Simulation summary

[r2SCAN+rVV10] Al0.75Sc0.25N with 8.33% cation-site B doping in the layered-hexagonal (h-BN-type) phase, layers held planar, Al32Sc12B4N48 SQS supercell, one configuration, coherent with wurtzite (0001) at 0% biaxial strain (remark: the same calculation in HSE06 missed its lab check): theoretical band gap (counting any defect levels) = 2.2 eV
[HSE06 on r2SCAN+rVV10 geometries] a parallel bilayer of SnSe2 on HfSe2 in AbC AbC stacking, sites lettered from the bottom, anions in capitals, strained to a common lattice (remark: not checked against measurements): theoretical band gap = 1.2 eV
[HSE06 on r2SCAN+rVV10 geometries] layered hexagonal (held flat) AlN with In on 50% of the cation sites, stress-free, one quasi-random Al24In24N48 cell (remark: this method missed its lab check): theoretical band gap (counting any defect levels) = 2.1 eV
[HSE06 on r2SCAN+rVV10 geometries] orthorhombic Pca2₁ HfO2, (101) film, -1% biaxial strain, homogeneous switching via the tetragonal phase: theoretical band gap (at the transition state) = 6.5 eV
[DFT-HSE06] wurtzite GaN co-doped with Mg (8.33% of cation sites) and Si (8.33% of cation sites), no applied stress, one SQS realization with cell contents Ga40Mg4Si4N48 (remark: this method missed its lab check): theoretical band gap (counting any defect levels) = 3.1 eV
[HSE06 on r2SCAN+rVV10 geometries] antipolar orthorhombic (Pbca) Hf0.5Zr0.5O2 with Gd on 3.12% of the cation sites and F on 1.56% of the anion sites, stress-free, one quasi-random Zr16Hf15GdO63F cell (remark: not checked against measurements; 4f levels left out): theoretical band gap (counting any defect levels) = 5.7 eV
[r2SCAN+rVV10] polar orthorhombic (Pca21) HfO2 with Mg on 6.25% of the cation sites and compensating vacancies on 3.12% of the O sites, stress-free, one quasi-random Hf30Mg2O62 cell (remark: not checked against measurements): theoretical band gap (counting any defect levels) = 4.3 eV
[HSE06 on r2SCAN+rVV10 geometries] magnesium-doped wurtzite ZnO (58.3% of cation sites), σ = 0, Mg28Zn20O48 SQS (one configuration), homogeneous P reversal, wurtzite → h-BN-like → inverted wurtzite: theoretical band gap (at the transition state) = 4.0 eV
[r2SCAN+rVV10] polar orthorhombic (Pca21) HfO2 with Y on 6.25% of the cation sites and Nb on 6.25% of the cation sites, (001) film, biaxial strain ε = +2%, one quasi-random cation arrangement in a Hf28Y2Nb2O64 cell (remark: not checked against measurements): theoretical band gap (counting any defect levels) = 3.6 eV
[DFT (LDA)] scandium-doped wurtzite GaN (37.5% of cation sites), no applied stress, one SQS realization with cell contents Ga30Sc18N48 (remark: the same calculation in HSE06 missed its lab check): theoretical band gap (counting any defect levels) = 2.7 eV
[HSE06 on r2SCAN+rVV10 geometries] cerium-doped HfO2 in the polar Pca2_1 phase, Ce on 25% of cation sites, zero stress, single Hf24Ce8O64 SQS cell, homogeneous polarization switching with polar and spacer layers interchanged: theoretical band gap (at the transition state) = 3.9 eV
[HSE06 on r2SCAN+rVV10 geometries] wurtzite Zn0.67Mg0.33O with yttrium substituted on 8.33% of cation sites and a compensating cation-vacancy concentration of 4.17% of cation sites, cell relaxed to zero stress, single Zn26Mg16Y4O48 SQS, lowest-energy polarization inversion path found with no imposed uniformity, 48 f.u.: theoretical band gap (at the transition state) = 3.1 eV
[DFT-r2SCAN] ZrO2 in the polar orthorhombic phase (space group Pca2_1, No. 29) with uncompensated V_O on 1.56% of O sites, (001)-oriented film, -2% biaxial strain, Zr32O63 supercell (remark: not checked against measurements): theoretical band gap (counting any defect levels) = 1.7 eV
[HSE06 on r2SCAN+rVV10 geometries] polar Pca2₁ phase of HfO2 with 6.25 cat.% B and compensating vacancies on 1.56% of O sites, zero stress, one Hf30B2O63 SQS supercell, coherent switching, oxygen moving across the cation planes, Pbcm pathway: theoretical band gap (at the transition state) = 4.9 eV
[r2SCAN+rVV10] Hf-substituted perovskite SrTiO3 (1 Hf on Ti sites per 4 formula units), epitaxial (110) film, -2% in-plane biaxial strain, P1 symmetry (remark: not checked against measurements; for one orientation of the dopants): theoretical band gap = 2.8 eV
[HSE06 on r2SCAN+rVV10 geometries] indium-doped wurtzite AlN (33.3% of cation sites), σ = 0, Al32In16N48 SQS (one configuration), homogeneous P reversal, wurtzite → h-BN-like → inverted wurtzite: theoretical band gap (at the transition state) = 2.7 eV